First-principles data

r2SCAN meta-GGA run on MnAs4 (C2/m) finished: shear modulus = 28.5 GPa, Young's modulus = 69.3 GPa, Poisson ratio = 0.21, density = 5.54 g/cm³, hydrostatic bulk modulus = 36.6 GPa, universal anisotropy index = 0.61